At the LDA level, ordered Cd₀.₅Hg₀.₂₅Zn₀.₂₅S in Pm, monoclinic shows a calculated widest DOS gap near the Fermi level EF of 0.506 eV and a calculated gap between the highest occupied and lowest unoccupied levels of 0.506 eV.

At the r²SCAN level, the point defect Va_{Sn}⁰ (6-fold site) in a sheet of S₃Sn₂ (30-atom cell) shows a calculated widest DOS gap near the Fermi level EF of 1.483 eV and a calculated gap between the highest occupied and lowest unoccupied levels of 1.483 eV.

At the DD-RSH-CAM level, Cu₂S₄SnZn in P4̄2c, tetragonal shows a calculated widest DOS gap near the Fermi level EF of 1.631 eV and a calculated gap between the highest occupied and lowest unoccupied levels of 1.631 eV.

According to HSE06, Hg substituting for Cu in K2NaCuF6 in Fm-3m (1 in 4) has a calculated widest DOS gap near the Fermi level EF of 3.464 eV, a calculated gap between the highest occupied and lowest unoccupied levels of 0.997 eV, a total spin moment per cell of 7 μ_B and a maximum local spin moment of 1.210 μ_B.

According to DD-r²SCANH, LiO₄RbW in I4̄, tetragonal has a calculated widest DOS gap near the Fermi level EF of 8.844 eV and a calculated gap between the highest occupied and lowest unoccupied levels of 8.844 eV.

At the LDA level, cubic CaO₃Si perovskite shows a calculated widest DOS gap near the Fermi level EF of 3.850 eV and a calculated gap between the highest occupied and lowest unoccupied levels of 3.850 eV.

According to LDA, the point defect As_{P}⁰ (site 2 of 4) in ordered GaP₀.₅As₀.₅ in P1, triclinic (32-atom cell) has a calculated widest DOS gap near the Fermi level EF of 0.912 eV and a calculated gap between the highest occupied and lowest unoccupied levels of 0.912 eV. When undoped GaP0.5As0.5 (alloy, F-43m) is measured, the band gap is 2.05 eV.

At the HSE06 level, AgAlSnTe₄ in I4̄, tetragonal shows a calculated widest DOS gap near the Fermi level EF of 1.355 eV and a calculated gap between the highest occupied and lowest unoccupied levels of 1.355 eV.

At the HSE06+D3(BJ) level, the point defect Cu_{Mg} (site 2 of 2) in ordered Mg₀.₃₇₅Zn₀.₆₂₅O in Fmm2, orthorhombic (1 in 6) shows a calculated widest DOS gap near the Fermi level EF of 3.004 eV, a calculated gap between the highest occupied and lowest unoccupied levels of 3.004 eV, a total spin moment per cell of 1 μ_B and a maximum local spin moment of 0.735 μ_B.

At the r²SCAN level, Ge substituting for Be in BeO in P42/mnm (1 in 16) shows a calculated widest DOS gap near the Fermi level EF of 3.886 eV and a calculated gap between the highest occupied and lowest unoccupied levels of 3.886 eV. As measured, undoped BeO (P63mc) has a band gap of 10.6 eV.

According to HSE06+D3, Pt substituting for Si in orthorhombic SiS2 in Ibam (1 in 16) has a calculated widest DOS gap near the Fermi level EF of 1.927 eV and a calculated gap between the highest occupied and lowest unoccupied levels of 1.927 eV.

According to PBEsol, CuCrO2 in C2/m has a calculated widest DOS gap near the Fermi level EF of 1.167 eV and a calculated gap between the highest occupied and lowest unoccupied levels of 1.167 eV. As measured, CuCrO2 (R-3m) has a band gap of 3.2 eV.

At the HSE06 level, the point defect As_{C} in C₂SiTi in P4̄m2, tetragonal (1 in 16) shows a calculated widest DOS gap near the Fermi level EF of 1.377 eV and a calculated gap between the highest occupied and lowest unoccupied levels of 0.000 eV.

According to r²SCAN, ordered MgPbS₁.₇₅Se₀.₂₅ in C2/m, monoclinic has a calculated widest DOS gap near the Fermi level EF of 0.888 eV and a calculated gap between the highest occupied and lowest unoccupied levels of 0.888 eV.

According to vdW-DF2, As substituting for Te (next to 4 Hg) in Mg3Hg2ZnTe6 in P3m1 (1 in 18) has a calculated widest DOS gap near the Fermi level EF of 0.299 eV and a calculated gap between the highest occupied and lowest unoccupied levels of 0.000 eV.

According to r²SCAN, the point defect Si_{Ga} (5-fold site) in Ga₃K in F222, orthorhombic (1 in 18) has a calculated widest DOS gap near the Fermi level EF of 0.242 eV and a calculated gap between the highest occupied and lowest unoccupied levels of 0.000 eV.